DFT results

* CuGaSTe (I212121): r²SCAN (remark: without LO-TO splitting) highest zone-center phonon frequency 302 cm-1